Computed values

MgAlNO (#26) was studied in LAK (remark: doubtful: it includes the strain energy of another functional's geometry), where its ΔE_f equals -2.20 eV/atom.